DFT results

formula & system & theory & remark & result \\
\hline
(2×1)-reconstructed Si(100) carrying one H on every dimer atom & etch step H2O2(g) → H2O (near the surface, with no covalent bond to it) + O (on its neighbour Si and a further Si), with the surface's Si-Si parted (the first reaction of H2O2 near the Si-Si back bond of (*Ge)(*Si)(*SiH)SiH; Ge in place of one of the site's Si neighbours), 1.18 nm² surface cell & r²SCAN+rVV10 & not checked against measurements & energy of adsorption before the reaction step (negative if bound) -0.29 eV; ΔE$_{rxn}$ (separated reactants → product) -4.94 eV \\
α-cristobalite SiO2(101) with 4.9 single silanols per nm² & reaction O-H* + InMe3 → O-InMe2* + CH4 (first ligand exchange), 1.63 nm² cell & RPBE//r²SCAN+rVV10 & not checked against measurements & energy of adsorption before reaction, with negative values for bound states 0.04 eV; energy of reaction between isolated reactants and isolated products -1.14 eV; reaction energy ΔE, separated reactants → adsorbed products (before desorption) -1.05 eV; energy needed to release the adsorbed product into the gas phase -0.09 eV \\
clean Ge-terminated Si(001)-(2×1) (three Ge layers) & reaction SiH2Cl2(g) → SiHCl2* + H* (dissociative adsorption) at the two atoms of one dimer (bare Ge and bare Ge), 2.36 nm² surface cell & r²SCAN+rVV10 & not checked against measurements & energy of adsorption before reaction, with negative values for bound states -0.43 eV; reaction energy ΔE, separated reactants → product -1.67 eV \\